Formula & Symmetry & Case & Theory & Remark & Result \\
\hline
RuO2 & P42/mnm & (001) surface, 7.8 Å film & GGA-PBEsol & - & density of states within about 0.2 eV of the Fermi level 0.515 states/eV per atom \\
RuPd2NiGe2 & P4/nmm & (100) surface, 3.6 Å film & GGA-PBE & - & density of states within about 0.2 eV of the Fermi level 1.017 states/eV per atom \\
Al3Cu2(10-11) & P-3m1 & d_slab = 8.8 Å & GGA-PBEsol & - & density of states within about 0.2 eV of the Fermi level 0.384 states/eV per atom \\
V2CB & P4/mmm & (110) surface, 8.4 Å film & GGA-PBE & - & density of states within about 0.2 eV of the Fermi level 0.435 states/eV per atom \\
FeMnNi2(100) & I-4m2 & d_slab = 7.1 Å & GGA-PBE & - & density of states within about 0.2 eV of the Fermi level 1.009 states/eV per atom; spin polarisation near the Fermi level -51.72 %; largest spin moment on one atom 3.862 μB \\
delta′-Al3Li(111) & Pm-3m & d_slab = 11.6 Å & GGA-PBEsol & doubtful & density of states within about 0.2 eV of the Fermi level 0.403 states/eV per atom \\
MoTaW(010) & Amm2 & d_slab = 9.0 Å & vdW-DF-cx & doubtful: the k-mesh, or the interpolation on it, may be too coarse & density of states within about 0.2 eV of the Fermi level 0.714 states/eV per atom \\
Hg & - & (001)-oriented slab, approximately 8 Å thick, with Li on the outermost Hg sites & WC & - & density of states within about 0.2 eV of the Fermi level 0.506 states/eV per atom \\